DFT results

- otherwise H-terminated 4H-SiC(112̄0), reaction H(g) + CH3* → CH4(g) (abstraction by a radical) at a surface Si atom, a neighbouring C bears H, 1.07 nm² cell: r2SCAN+rVV10 TS distance between the H and C atoms that become bonded 1.51 Å, d(Si–C) at the TS (bond cleaved) 2.16 Å, lower bound on the imaginary mode frequency at the first-order saddle point 1234 1/cm
- Ge(100) (2×1) dimer surface, one OH and one H per dimer, OH on the same-side atom of successive dimers, reaction O-H* + AlMe2(OiPr) → O-AlMe(OiPr)* + CH4 (first ligand exchange), 1.28 nm² cell: r2SCAN+rVV10 TS distance between the H and C atoms that become bonded 1.50 Å, TS distance between the Al and O atoms that become bonded 1.82 Å, d(O–H) at the TS (bond cleaved) 1.17 Å, d(Al–C) at the TS (bond cleaved) 2.11 Å, lower bound on the imaginary mode frequency at the first-order saddle point 1199 1/cm
- SiO₂(101) surface (α-cristobalite) bearing 4.9 OH/nm² as single silanols, reaction O-H* + Mn(MeCp)(CO)3 → O-Mn(CO)3* + MeCpH (first ligand exchange), 1.63 nm² cell: r2SCAN+rVV10 TS distance between the H and C atoms that become bonded 1.28 Å, TS distance between the Mn and O atoms that become bonded 2.01 Å, d(O–H) at the TS (bond cleaved) 1.34 Å, length of the shortest of 5 scissile Mn–C bonds in the TS geometry 2.32 Å, TS bond length r(Mn–C), longest of 5 bonds broken in the reaction 3.15 Å, lower bound on the imaginary mode frequency at the first-order saddle point 782 1/cm